According to rev-vdW-DF2, the elementary step HCOO* + * → HCO* + O* on Mo(111) (remark: this method missed its lab check) has an intrinsic activation energy of the surface step, from the adsorbed reactant of 0.73 eV.
According to RPBE//rev-vdW-DF2, the elementary step CH3CH(CH2)OH* + * → CH3C(CH2)OH* + H* on Cu(111) has an intrinsic activation energy of the surface step, from the adsorbed reactant of 0.95 eV.
According to optB88-vdW//rev-vdW-DF2, Rh(C2H5)(CO)2(ads) → Rh(CO)2(ads) + C2H5(ads) on mixed-terminated (Al/Rh) RhAl(110) (remark: the same calculation in rev-vdW-DF2 missed its lab check) has an intrinsic activation energy of the surface step, from the adsorbed reactant of 0.65 eV.
At the rev-vdW-DF2 level, the reaction Al(N(CH3)2)2(EtCp)* → Al(N(CH3)2)2* + (EtCp)* on Al-terminated RuAl(100) (remark: this method missed its lab check) shows an intrinsic activation energy of the surface step, from the adsorbed reactant of 0.52 eV and a transition-state energy referenced to the vapor-phase reactant of -2.76 eV.
According to RPBE//rev-vdW-DF2, the elementary step AlH3* → AlH2* + H* at the Al/Sc-terminated (111) surface of Al3Sc (remark: the top lies below the separated reactants or products) has an intrinsic activation energy of the surface step, from the adsorbed reactant of -0.01 eV and a transition-state energy referenced to the vapor-phase reactant of -1.43 eV.
At the r²SCAN+rVV10//rev-vdW-DF2 level, the reaction CH3CCH* → CH2CCH* + H* on Si-terminated hexagonal MoSi2(10-11) (remark: the same calculation in rev-vdW-DF2 missed its lab check) shows an intrinsic activation energy of the surface step, from the adsorbed reactant of 0.66 eV and a transition-state energy referenced to the vapor-phase reactant of -2.19 eV.
According to optB88-vdW//rev-vdW-DF2, the surface reaction Mo(NH2)Cl4(ads) → Mo(NH)Cl4(ads) + H(ads) on the Mo/N-terminated (001) plane of β-Mo2N (remark: the same calculation in rev-vdW-DF2 missed its lab check) has an intrinsic activation energy of the surface step, from the adsorbed reactant of 1.34 eV.
According to r²SCAN+rVV10//rev-vdW-DF2, the surface reaction H2(ad) → 2 H(ad) on Ru(10-15) with coadsorbed C2H5 (5.9 nm⁻²) (1.35 nm² cell) (remark: the same calculation in rev-vdW-DF2 missed its lab check on clean surfaces' barriers; the layer rearranges into a lower form than its reference; it may split as it lands; the barrier may be too high, as the path starts above the reactants' lowest state; counts from the reactant's rearranged layer; the top may be too high, as its layer is in a higher form than the reactant's; the search may have missed a lower arrangement of the layer) has an intrinsic activation energy of the surface step, from the adsorbed reactant of 0.63 eV.
According to r²SCAN+rVV10//rev-vdW-DF2, the reaction CH3C(C)(CH3)NH2* → CH3C(C)CH3* + NH2* on Rh(111) (remark: the same calculation in rev-vdW-DF2 missed its lab check; the slab's lower magnetic state isn't used) has an intrinsic activation energy of the surface step, from the adsorbed reactant of 1.16 eV.
At the optB88-vdW//rev-vdW-DF2 level, the reaction Co(EtCp)* → Co* + (EtCp)* on Al/Co-terminated CoAl(110) (remark: the same calculation in rev-vdW-DF2 missed its lab check; DFT didn't follow the whole path) shows an intrinsic activation energy of the surface step, from the adsorbed reactant of 1.50 eV.
At the rev-vdW-DF2 level, the elementary step CNH2* → CNH* + H* at the Hf/N-terminated (100) surface of HfN (remark: this method missed its lab check; the program warned about an electronic state) shows an intrinsic activation energy of the surface step, from the adsorbed reactant of 0.76 eV.
According to rev-vdW-DF2, the reaction SiH3SiH* → SiH3* + SiH* on Si-terminated CoSi2(111) (remark: this method missed its lab check; an earlier saddle may be higher) has an intrinsic activation energy of the surface step, from the adsorbed reactant of 0.43 eV.
According to optB88-vdW//rev-vdW-DF2, the reaction Ni(CH3N(CH3)CH2C(CH3)O)(dmap)* → Ni(dmap)* + CH3N(CH3)CH2C(CH3)O* on Ni-terminated δ-Ni2Si(100) (axes b < a < c) (dmap: 1-dimethylamino-2-propoxide) (remark: the same calculation in rev-vdW-DF2 missed its lab check; the surface itself rearranges; the barrier may be too low, as DFT didn't follow the whole path; the barrier may be far too high, as the path may not begin at the reactant's lowest pose) has an intrinsic activation energy of the surface step, from the adsorbed reactant of 0.37 eV.
According to r²SCAN+rVV10//rev-vdW-DF2, the reaction tmeda* → CH3N(CH2)CH2CH2N(CH3)CH3* + H* on Al/Ni-terminated NiAl(110) (tmeda: tetramethylethylenediamine) (remark: the same calculation in rev-vdW-DF2 missed its lab check) has an intrinsic activation energy of the surface step, from the adsorbed reactant of 1.21 eV and a transition-state energy referenced to the vapor-phase reactant of -0.36 eV.
According to RPBE//rev-vdW-DF2, the reaction CH3NH2* → CH3NH* + H* on Ni/Si-terminated NiSi(111) has an intrinsic activation energy of the surface step, from the adsorbed reactant of 0.83 eV and a transition-state energy referenced to the vapor-phase reactant of -0.03 eV.
At the optB88-vdW//rev-vdW-DF2 level, Cl atom transfer from adsorbed SiCl2I to the Si-terminated Mo3Si(110) surface, leaving SiClI* (remark: the same calculation in rev-vdW-DF2 missed its lab check) shows an intrinsic activation energy of the surface step, from the adsorbed reactant of 0.34 eV.